{"compound": "orthorhombic InMn3Ti3P", "space_group": "Amm2, orthorhombic", "method": "DFT (LDA)", "net magnetization [μB/atom]": 0.06}
{"compound": "MnFeCo3Ni3", "space_group": "P4mm", "method": "r2SCAN+rVV10", "net magnetization [μB/atom]": 1.73}